{"formula": "amorphous InGaZnO4 with 6.9 OH per nm²", "case": "band of the O-H stretch of OH bonded to two Zn (one mode per cell) at the reacting site before the step O-H* + AlMe3 → O-AlMe2* + CH4, 1.2 nm² cell", "xc": "r2SCAN+rVV10", "remark": "not checked against measurements; one small patch, and a learned potential made the glass", "out-of-plane IR intensity per cell [km/mol]": 13}
{"formula": "hydroxylated α-Al2O3(0001), with 15.3 bridging OH per nm²", "case": "band of the O-H stretch of OH bonded to two Al (one mode per cell) at the reacting site after the step O-H* + O-Hf(OH)3* → (O)2Hf(OH)2* + H2O (earlier: HfCl4 binds at O-H and loses Cl as HCl, then H2O replaces the grafted group's Cl with OH, releasing HCl (three times)), 1.4 nm² cell", "xc": "DFT-PBEsol", "remark": "not checked against measurements; the product may have lower forms; rough, from few k-points", "IR intensity per cell summed over both in-plane directions [km/mol]": 23}
{"formula": "α-cristobalite SiO2(101) surface with 4.9 single silanol groups per nm²", "case": "band of the Si-O stretch of OH bonded to Si (mixed with the bend of OH bonded to Si; motion of the slab's own bonds; the lower in wavenumber of 2 such; one mode per cell) at the reacting site after the step O-HfCl3* + iPrOH → O-HfCl2(OiPr)* + HCl (earlier: HfCl4 binds at O-H and loses Cl as HCl), in-plane cell area of 1.6 nm²", "xc": "rev-vdW-DF2", "remark": "not checked against measurements; the product may have lower forms", "out-of-plane IR intensity per cell [km/mol]": 63}
{"formula": "β-Si3N4(0001) with 6.0 NH2 and 6.0 NH per nm²", "case": "band of the antisymmetric Si-N stretch of NH2 bonded to two Si (one mode per cell) at the reacting site after the step N-H* + MoF6 → N-MoF5* + HF, 1.5 nm² cell", "xc": "DFT-PBEsol", "remark": "not checked against measurements; other bonds also changed, which the equation doesn't show; the product may have lower forms; less sure, as it couples to atoms that were held", "out-of-plane IR intensity per cell [km/mol]": 1.5}
{"formula": "GaN(10-10) slab with a single H adsorbed on every top-layer N and a single NH2 on every top-layer Ga", "case": "band of the scissor of NH2 bonded to Ga (2 modes per cell) at the reacting site before the step N-H* + SiMe3(NMe2) → N-SiMe3* + HNMe2, in-plane cell area of 1.0 nm²", "xc": "DFT-PBEsol", "remark": "not checked against measurements; rough, from few k-points", "IR intensity per cell summed over both in-plane directions [km/mol]": 3.0}
{"formula": "hydroxylated (0001) surface of wurtzite ZnO with 5.6 bridging OH groups per nm²", "case": "band of the O-H stretch of weakly hydrogen-bonded OH bonded to three Zn (one mode per cell) at the reacting site after the step O-H* + SiMe3(NMe2) → O-SiMe3* + HNMe2, in-plane cell area of 1.1 nm²", "xc": "r2SCAN+rVV10", "remark": "not checked against measurements; the slab has an unscreened polarization field; the product may have lower forms", "out-of-plane IR intensity per cell [km/mol]": 13}
{"formula": "clean Si(111)-2×2 with adatoms", "case": "band of the antisymmetric Si-H stretch of SiH2 bonded to Cl and Si (one mode per cell) at the reacting site after the step SiH2Cl2(g) → SiH2Cl* + Cl* (at an adatom and the nearest rest atom (bare Si and bare Si)), 1.5 nm² cell", "xc": "r2SCAN+rVV10", "remark": "not checked against measurements; the product may have lower forms", "out-of-plane IR intensity per cell [km/mol]": 0.0}
{"formula": "hydroxylated monoclinic HfO2(-111), with 2.3 terminal OH and 2.3 bridging OH per nm²", "case": "band of the bend of OH bonded to Hf and Zr (mixed with the Zr-O stretch of OH bonded to Hf and Zr; symmetric Hf-O stretch of OH bonded to two Hf; the lower in wavenumber of 2 such; one mode per cell) at the reacting site after the step O-H* + ZrCl4 → O-ZrCl3* + HCl, 1.3 nm² cell", "xc": "rev-vdW-DF2", "remark": "not checked against measurements; the product may have lower forms; less sure, as it couples to atoms that were held", "out-of-plane IR intensity per cell [km/mol]": 9.9}
{"formula": "hydroxylated m-ZrO2(001) surface at a bridging OH coverage of 7.5 nm⁻²", "case": "band of the bend of OH bonded to two Zr (the highest in wavenumber of 4 such; 4 modes per cell), in-plane cell area of 1.1 nm²", "xc": "DFT-PBEsol", "remark": "not checked against measurements", "out-of-plane IR intensity per cell [km/mol]": 6.1}
{"formula": "bare Ir(111)", "case": "band of the symmetric C-H stretch of CH3 bonded to C (the lower in wavenumber of 2 such; one mode per cell) at the reacting site after the step ZnEt2 → ZnEt* + Et*, 1.0 nm² cell", "xc": "r2SCAN+rVV10", "remark": "not checked against measurements; noisy force constants; the product may have lower forms", "out-of-plane IR intensity per cell [km/mol]": 0.0}
{"formula": "Ru(0001) surface with a (2×2) overlayer of O in hcp hollows at 0.25 ML coverage", "case": "band of the symmetric C-H stretch of CH3 bonded to Ru (one mode per cell) at the reacting site after the step InMe3 → InMe2* + Me*, in-plane cell area of 1.0 nm²", "xc": "DFT-PBEsol", "remark": "not checked against measurements; another conformer than in r2SCAN+rVV10; the product may have lower forms", "out-of-plane IR intensity per cell [km/mol]": 14}